HSE06 run on Zn₈Cd₂Se₇STe₂ (C2) (remark: doubtful: it includes the strain energy of another functional's geometry) finished: energy of mixing from CdZn4Se4Te and CdZn4S4Te in the Imm2 structure = 2.135 meV/atom